Calculated properties

1. α-cristobalite SiO2(101) with 4.9 single silanols per nm², reaction O-MoCl4* + AlMe3 → O-MoMeCl3* + AlMe2Cl (ligand swap with a co-reactant; following O-H* + MoCl5 → O-MoCl4* + HCl; the grafted Mo is bonded to one O of the surface), 1.63 nm² cell: rev-vdW-DF2//r2SCAN+rVV10 (remark: not checked against measurements; no saddle was found; the barrier from the intact adsorbed state is unknown) overall activation energy, largest rise from any state to a later one, with desorption included 0.16 eV
2. beta-Si3N4 (P63/m), interstitial Fe, net spin 3 μB at charge +1 and 2 μB at charge 0: HSE06 + one-dimensional multiphonon theory (remark: other routes probably dominate; such values missed their lab check badly, and real capture can be far faster) electron-capture cross section of the +1 charge state at 300 K, direct multiphonon process 6.3e-19 cm², electron-capture cross section of the +1 charge state at 150 K, direct multiphonon process 1.1e-18 cm², electron-capture cross section of the +1 charge state at 450 K, direct multiphonon process 5.1e-19 cm², direct multiphonon rate coefficient for electron capture at T = 300 K into the defect with initial charge q = +1 8.7e-12 cm³/s, Ea of the electron capture cross section around 300 K, defect initially in charge state +1 -0.02 eV
3. corundum (aluminum oxide), C-for-O substitution (C_{O}), charge state +1, total spin 1/2, approximate point group C1: HSE06 (remark: this charge is never the stable one) total net spin on aluminum atoms 0.10 electrons, total net spin on carbon atoms 0.68 electrons, total net spin on oxygen atoms 0.21 electrons
4. a Si dangling bond (backed by three C) with added F near the interface of Al2O3 on 4H-SiC(0001), 0.9 Å into the 4H-SiC from interface 1, the Si face, (0001), of 4H-SiC against Al2O3: HISS (remark: one site in one model; the site was built around H, so may be tight; a lower structure may be missing; not checked against measurements) ΔE_pass (molecular F2 reference, EF at 4H-SiC midgap, negative if exothermic) -5.54 eV, passivation reaction energy (negative if exothermic) from HF, releasing 1/2 H2 (Fermi level at mid-gap of 4H-SiC) -2.50 eV
5. HfO2(-111) (monoclinic, hydroxylated, terminal OH 2.3/nm², bridging OH 2.3/nm²), band of the Hf-Cl stretch of Cl bonded to Hf (mixed with the skeletal bend at Hf bonded to three Cl and three O; skeletal bend at Hf bonded to Cl and six O; one mode per cell) at the reacting site before the step O-H* + O-HfCl3* → (O)2HfCl2* + HCl (earlier: HfCl4 binds at O-H and loses Cl as HCl), A_cell = 1.3 nm²: rev-vdW-DF2 (remark: such values missed their lab check in r2SCAN+rVV10; less sure, as it couples to atoms that were held) harmonic wavenumber 349 cm⁻¹
6. h-BN-like AlN with 16.7% Gd substitution on the cation sublattice, layers constrained to be planar, +1% biaxial strain relative to the wurtzite phase's (0001) plane, one Al40Gd8N48 SQS cell: HSE06 on r2SCAN+rVV10 geometries (remark: not checked against measurements; 4f levels left out) VBM relative to the wurtzite film's VBM (anion-aligned) 1.09 eV, CBM relative to the wurtzite film's CBM (anion-aligned) -0.28 eV
7. HI adsorbed on Si-terminated tetragonal WSi2(112): optB88-vdW//rev-vdW-DF2 (remark: the same calculation in rev-vdW-DF2 missed its lab check; some starts fell apart, so it may be short-lived) adsorption energy, with more negative values meaning stronger binding -0.37 eV
8. the gas-phase dissociative electron attachment e⁻ + SnCl3(O2CH) → SnCl3 + O2CH⁻: ωB97M-V//ωB97X-D3(BJ) (remark: not checked against measurements) reaction threshold energy from thermochemistry at 0 K 0.16 eV
9. Si vacancy near the interface of pseudomorphic Si0.5Ge0.5 on Si(001), d = 3.4 Å into Si from interface 1, 4 bonded Si neighbours: HSE06 (remark: one site in one model; the defect moves or rebonds away from this site; this method missed its lab check) isotropic hyperfine coupling constant A_iso of the 29Si nucleus with the most spin density, charge state -1 -306.8 MHz
10. bulk solid phase of HfF4 (C2/c), etch reaction HfF4(s) + 3 HBr(g) → HfFBr3(g) + 3 HF(g): r2SCAN+rVV10 overall reaction energy per atom removed 3.28 eV
11. aqueous oxidation of the Si-P bond of SiH2(OH)-PH2 (a cluster model of phosphorus-doped silicon) by peracetic acid, 3 extra explicit H2O, [etchant] = 1 M, multistep oxidation pathway: ωB97M-V/SMD//B3LYP-D4 (remark: this method missed its lab check) G_rel of the reactant complex (RC) at 25 °C, with the infinitely separated reactants set to zero 17.4 kJ/mol, Gibbs energy of the first transition state relative to the separated reactants (P-O forms and O-O breaks, 25 °C) 93.5 kJ/mol, Gibbs energy of the first intermediate relative to the separated reactants (with the bond whole after the oxidant has split, 25 °C) -284.4 kJ/mol, relative free energy of TS2 at 25 °C (Si-O bond formation, separated reactants taken as zero) -268.5 kJ/mol, Gibbs energy of the second intermediate relative to the separated reactants (adduct after the oxidant has split, 25 °C) -332.4 kJ/mol, Gibbs energy of the third intermediate relative to the separated reactants (with the bond whole after the oxidant has split, 25 °C) -300.2 kJ/mol
12. tin–oxygen bond rupture by H2O2 in water, with the oxygen–oxygen bond preserved, for the Sn(OH)3–OSi(OH)3 cluster representing tin silicate, 1 M etchant, 3 more waters treated explicitly, bond from the metal to the incoming group forms first: B3LYP-D4/C-PCM (remark: this method missed its lab check; the metal has fewer neighbors than in many solids, so may react far more easily than its film; the metal may hold too few waters; ωB97M-V's barriers on metals are below measured ones; forms with a further bridge, which can be much lower, were left out) free-energy increase ΔG at 25 °C between the two states identified by ωB97M-V as setting the barrier 43.2 kJ/mol
13. the gas-phase ion-pair formation e⁻ + RuF3(NH2) → RuF2(NH2)⁺ + F⁻ + e⁻: r2SCAN-D4//ωB97X-D3(BJ) (remark: not checked against measurements; a ground state's spin is unsure) reaction threshold energy from thermochemistry at 0 K 9.24 eV
14. cubic Pt (platinum) (Fm-3m), adsorbed S* on the (111) facet, unreconstructed vicinal (332), close-packed B-type steps (triangular microfacet), terrace width 12.8 Å, one S per 8.3 Å of step length, S in an fcc site at the step, bound to 2 step-edge and 1 terrace Pt: r2SCAN+rVV10 on rescaled PBEsol geometries (remark: not checked against measurements) relative energy ΔE with respect to the most favorable terrace site -0.13 eV
15. gas-phase dissociative ionization e⁻ + InMe3(CO) → InMe3 + CO⁺ + 2 e⁻: B2GP-PLYP-D3(BJ)//ωB97X-D3(BJ) (remark: not checked against measurements) reaction threshold energy from thermochemistry at 0 K 14.22 eV
16. layered hexagonal (held flat) Al0.75Sc0.25N with La on 16.7% of the cation sites, clamped to the wurtzite phase's (0001) plane at -2% biaxial strain, one quasi-random Al28Sc12La8N48 cell: r2SCAN+rVV10 mean Bader charge on Al atoms 2.47 e, mean Bader charge on La atoms 1.81 e, mean Bader charge on Sc atoms 1.86 e, mean Bader charge on N atoms -2.21 e
17. clean Si(001)-2×1, calculated in a cell of four dimers, reaction SiHCl3(g) → SiHCl2* + Cl* (dissociative adsorption; the two halves go to the two atoms of one dimer) at whichever two nearby dimer atoms give the lowest path (bare Si and bare Si), lateral cell area of 1.18 nm²: RPBE//r2SCAN+rVV10 (remark: not checked against measurements) pre-reaction adsorption energy, negative when bound 0.15 eV, overall reaction energy, from the separated reactants to the product -1.52 eV
18. H + Pd system (two neutral atoms in free space), lowest state found, head-on (180° c.m. scattering), c.m. energies: scalar-relativistic PBE0 (remark: not checked against measurements) minimum interatomic separation R_min in a collision at 1 eV 1.086 angstrom, minimum interatomic separation R_min in a collision at 3 eV 1.014 angstrom, minimum interatomic separation R_min in a collision at 10 eV 0.872 angstrom, minimum interatomic separation R_min in a collision at 30 eV 0.701 angstrom, minimum interatomic separation R_min in a collision at 100 eV 0.508 angstrom, minimum interatomic separation R_min in a collision at 300 eV 0.3446 angstrom
19. bare Ru(0001) slab, reaction CoCp(CO)2 → Co(C5H5)(CO)* + CO* (CoCp(CO)2 = dicarbonyl(cyclopentadienyl)cobalt) at a full inhibitor layer of acetylacetone (enol) (bound by Hacac → C5H7O2* + ½ H2; 2.5 per nm²), slab cell with a surface area of 1.57 nm²: optB88-vdW//r2SCAN+rVV10 (remark: not checked against measurements; the inhibitors move aside, over an unknown barrier) reaction energy from the separated reactants to the adsorbed products -1.54 eV
20. reaction N2H4* → 2 NH2* on Mo(110) precovered with 1.1 PhEt per nm², 1.75 nm² cell, PhEt: ethylbenzene: r2SCAN+rVV10//rev-vdW-DF2 (remark: the same calculation in rev-vdW-DF2 missed its lab check on clean surfaces' barriers; the clean surface's cell may differ in width) transition-state destabilization relative to the clean surface, both energies referenced to the gas (positive = less stable) 0.23 eV
21. GaN (gallium(III) nitride), W interstitial (W_{i}), M_tot = 2 μ_B at q = +2, M_tot = 1 μ_B at q = +1, metastable state at q = +2: DD-r2SCAN (remark: such values missed their lab check) vertical emission energy for recombination of a conduction band electron with the defect in charge state +2 0.44 eV, vertical optical ionization energy, electron to the conduction band, initial charge state +1 2.50 eV, vertical emission energy for radiative hole capture at charge state +1 1.19 eV, vertical optical transition energy for hole ionization at q = +2 3.25 eV
22. lattice diffusion of Ag in fcc Au: GGA-PBEsol (remark: the same calculation in r2SCAN missed its lab check) energy barrier for migration of the pair formed by Ag on an Au site and an Au vacancy 0.69 eV
23. Zn2SnO4 (P4122), Gd on Zn's site, on the 4c site with 4 O neighbours at a mean 1.99 Å: r2SCAN with HSE06 band edges (remark: a further charge may be stable; this method missed its lab check) highest thermodynamically stable charge state 1 e, lowest stable charge state 0.00 e
24. amorphous MoO3 with 4.1 OH per nm² (a model of molybdenum's native oxide), reaction O-H* + MoCl5 → O-MoCl4* + HCl at a full inhibitor layer of 3-hexyne (bound by hexyne + H* → C6H11*; 2.7 per nm²), less one molecule per cell,, 1.46 nm² cell, gas at 10 Pa: transition-state theory on HSE06-D3(BJ)//r2SCAN+rVV10 (remark: not checked against measurements; from a constrained structure, not a true saddle; one patch of a glass that a learned potential made; the constraint may raise the top; the products lie above the transition state; with estimated vibrations) Arrhenius activation energy for reaction from the adsorbed state (400 °C) 0.67 eV, common logarithm of the forward reaction rate coefficient (per second, from the adsorbed state) at 400 °C 9.7, base-10 logarithm of the reactive sticking coefficient, 400 °C -5.6